Crystal & Space group & System & Functional & Remark & Result \\
\hline
Y2MnRe3Al4C2 & No. 69 & on the lattice of Y2MnFe3Al4C2 & PBEsol+DMFT & - & maximum long-time d-shell magnetic moment in the paramagnetic phase 0.902 μB; largest instantaneous d-shell magnetic moment 2.016 μB; quasiparticle mass enhancement factor m*/m_b 1.545 \\
Ti3Ru & Cmcm & - & PBEsol+DMFT & - & maximum long-time d-shell magnetic moment in the paramagnetic phase 0.210 μB; largest instantaneous d-shell magnetic moment 1.677 μB; quasiparticle mass enhancement factor m*/m_b 1.175 \\
Ti3RhPt2 & No. 123 & - & PBEsol+DMFT & - & maximum long-time d-shell magnetic moment in the paramagnetic phase 0.282 μB; largest instantaneous d-shell magnetic moment 1.626 μB; quasiparticle mass enhancement factor m*/m_b 1.246 \\
Ti3Zn2Al & No. 65 & - & PBEsol+DMFT & - & maximum long-time d-shell magnetic moment in the paramagnetic phase 0.427 μB; largest instantaneous d-shell magnetic moment 1.737 μB; quasiparticle mass enhancement factor m*/m_b 1.474 \\
MnGa4 & Im-3m & - & PBEsol+DMFT & - & maximum long-time d-shell magnetic moment in the paramagnetic phase 0.664 μB; largest instantaneous d-shell magnetic moment 2.009 μB; quasiparticle mass enhancement factor m*/m_b 1.695 \\
La2NiGa & No. 160 & - & PBEsol+DMFT & - & maximum long-time d-shell magnetic moment in the paramagnetic phase 0.084 μB; largest instantaneous d-shell magnetic moment 1.032 μB; quasiparticle mass enhancement factor m*/m_b 1.088 \\
Fe9Zn2Cd & No. 65 & - & PBEsol+DMFT & - & maximum long-time d-shell magnetic moment in the paramagnetic phase 1.281 μB; largest instantaneous d-shell magnetic moment 2.127 μB; quasiparticle mass enhancement factor m*/m_b 2.801 \\
Ta2TiWC3 & No. 160 & - & PBEsol+DMFT & - & maximum long-time d-shell magnetic moment in the paramagnetic phase 0.000 μB; largest instantaneous d-shell magnetic moment 1.504 μB; quasiparticle mass enhancement factor m*/m_b 1.012 \\
TiGe3C4 & No. 156 & - & PBEsol+DMFT & - & maximum long-time d-shell magnetic moment in the paramagnetic phase 0.047 μB; largest instantaneous d-shell magnetic moment 1.455 μB \\
FeCu2Ga4 & I4/mmm & - & PBEsol+DMFT & - & maximum long-time d-shell magnetic moment in the paramagnetic phase 0.547 μB; largest instantaneous d-shell magnetic moment 1.742 μB; quasiparticle mass enhancement factor m*/m_b 1.460 \\
RhCu2Ga & P4/mmm & +2% uniaxial strain along [110] & PBEsol+DMFT & - & maximum long-time d-shell magnetic moment in the paramagnetic phase 0.054 μB; largest instantaneous d-shell magnetic moment 1.123 μB; quasiparticle mass enhancement factor m*/m_b 1.056 \\
V2Se & No. 129 & - & PBEsol+DMFT & - & maximum long-time d-shell magnetic moment in the paramagnetic phase 0.269 μB; largest instantaneous d-shell magnetic moment 1.903 μB; quasiparticle mass enhancement factor m*/m_b 1.308 \\
Zr3Ir6Fe2Co & No. 12 & - & PBEsol+DMFT & - & maximum long-time d-shell magnetic moment in the paramagnetic phase 1.827 μB; largest instantaneous d-shell magnetic moment 2.344 μB; quasiparticle mass enhancement factor m*/m_b 2.859 \\
ScMnAu4 & No. 123 & - & PBEsol+DMFT & - & maximum long-time d-shell magnetic moment in the paramagnetic phase 3.846 μB; largest instantaneous d-shell magnetic moment 3.936 μB \\
W2RhAl & No. 139 & - & PBEsol+DMFT & - & maximum long-time d-shell magnetic moment in the paramagnetic phase 0.044 μB; largest instantaneous d-shell magnetic moment 1.214 μB; quasiparticle mass enhancement factor m*/m_b 1.031 \\
LaCoGa5 & No. 123 & - & PBEsol+DMFT & - & maximum long-time d-shell magnetic moment in the paramagnetic phase 0.112 μB; largest instantaneous d-shell magnetic moment 1.395 μB; quasiparticle mass enhancement factor m*/m_b 1.130 \\
O1-nickel dioxide & - & - & PBEsol+DMFT & - & maximum long-time d-shell magnetic moment in the paramagnetic phase 0.000 μB; largest instantaneous d-shell magnetic moment 1.195 μB \\
TiSSe & No. 186 & - & PBEsol+DMFT & - & maximum long-time d-shell magnetic moment in the paramagnetic phase 0.042 μB; largest instantaneous d-shell magnetic moment 1.457 μB; quasiparticle mass enhancement factor m*/m_b 1.091 \\
Ti4N3 & No. 65 & -2.25% uniaxial strain along [010] & PBEsol+DMFT & - & maximum long-time d-shell magnetic moment in the paramagnetic phase 0.094 μB; largest instantaneous d-shell magnetic moment 1.504 μB; quasiparticle mass enhancement factor m*/m_b 1.178 \\
TiPt5P & No. 123 & - & PBEsol+DMFT & - & maximum long-time d-shell magnetic moment in the paramagnetic phase 0.222 μB; largest instantaneous d-shell magnetic moment 1.562 μB; quasiparticle mass enhancement factor m*/m_b 1.110 \\
Co2RuSi2 & No. 139 & - & PBEsol+DMFT & - & maximum long-time d-shell magnetic moment in the paramagnetic phase 0.353 μB; largest instantaneous d-shell magnetic moment 1.528 μB; quasiparticle mass enhancement factor m*/m_b 1.435 \\
tetragonal Heusler Rh2CoSb & - & - & PBEsol+DMFT & - & maximum long-time d-shell magnetic moment in the paramagnetic phase 1.689 μB; largest instantaneous d-shell magnetic moment 1.894 μB \\
Hf3ZrTi2N6 & No. 123 & - & PBEsol+DMFT & - & maximum long-time d-shell magnetic moment in the paramagnetic phase 0.135 μB; largest instantaneous d-shell magnetic moment 1.450 μB; quasiparticle mass enhancement factor m*/m_b 1.147 \\
NbAgCo3Ni & No. 160 & +0.75% biaxial strain in the (0001) plane & PBEsol+DMFT & - & maximum long-time d-shell magnetic moment in the paramagnetic phase 0.526 μB; largest instantaneous d-shell magnetic moment 1.775 μB; quasiparticle mass enhancement factor m*/m_b 1.842 \\
MnAsS4 & C2/m & - & PBEsol+DMFT & - & maximum long-time d-shell magnetic moment in the paramagnetic phase 2.419 μB; largest instantaneous d-shell magnetic moment 2.812 μB \\
CoPtSe4 & No. 10 & +1.5% uniaxial strain along [010] & PBEsol+DMFT & - & maximum long-time d-shell magnetic moment in the paramagnetic phase 0.064 μB; largest instantaneous d-shell magnetic moment 1.343 μB; quasiparticle mass enhancement factor m*/m_b 1.122 \\
HfTaTi3Ir & No. 160 & - & PBEsol+DMFT & - & maximum long-time d-shell magnetic moment in the paramagnetic phase 0.128 μB; largest instantaneous d-shell magnetic moment 1.620 μB; quasiparticle mass enhancement factor m*/m_b 1.112 \\
Mn2CoIn & No. 216 & -1.5% biaxial strain in the (111) plane, other dimensions held & PBEsol+DMFT & not the ground state & maximum long-time d-shell magnetic moment in the paramagnetic phase 3.516 μB; largest instantaneous d-shell magnetic moment 3.682 μB \\
TiPt3In2 & No. 123 & - & PBEsol+DMFT & - & maximum long-time d-shell magnetic moment in the paramagnetic phase 0.121 μB; largest instantaneous d-shell magnetic moment 1.543 μB; quasiparticle mass enhancement factor m*/m_b 1.081 \\
Hf3NbC2N2 & No. 187 & on the lattice of Hf3ZrC2N2 & PBEsol+DMFT & - & maximum long-time d-shell magnetic moment in the paramagnetic phase 0.037 μB; largest instantaneous d-shell magnetic moment 1.592 μB; quasiparticle mass enhancement factor m*/m_b 1.025 \\
RuTiAl & No. 107 & - & PBEsol+DMFT & - & maximum long-time d-shell magnetic moment in the paramagnetic phase 0.312 μB; largest instantaneous d-shell magnetic moment 1.612 μB; quasiparticle mass enhancement factor m*/m_b 1.236 \\
Ti4O & No. 221 & on the lattice of Zr4O & PBEsol+DMFT & - & maximum long-time d-shell magnetic moment in the paramagnetic phase 0.455 μB; largest instantaneous d-shell magnetic moment 1.769 μB; quasiparticle mass enhancement factor m*/m_b 1.455 \\